Simulation summary

A (110) slab of Ni4Cu (I4/m, tetragonal) (11.7 Å slab) was studied in BEEF-vdW, where its calculated bandgap energy equals 0.00 eV. Yttrium on the lanthanum site in LaAlB2O6 (R-3, rhombohedral) (1 of 4 replaced) was studied in LDA, where its calculated maximum bandgap in the neighbourhood of the Fermi energy equals 5.138 eV and its calculated HOMO-LUMO gap equals 5.138 eV.